Simulation summary

Ca1 P2 Sr1 Zn1 (Cmc21, orthorhombic) / HSE06 hybrid DFT / assured hole Fermi surface complexity factor (HSE06) 1.7 / assured hole DOS mass m_dh calculated with the HSE06 hybrid functional 0.60 m_e / HSE06 Fermi surface complexity factor for electrons 3.7 / HSE06 conduction-band effective mass in the light-mass direction 0.37 m_e / maximum eigenvalue of the electron effective mass tensor at the HSE06 level 6.38 m_e / min[E_CB2(k) − E_CB1(k)] for k near the CBM (HSE06) 1.09 eV